PBEsol predicts that Ni1 Ti1 Y1 (No. 129) has a formation enthalpy of -0.3 eV/atom.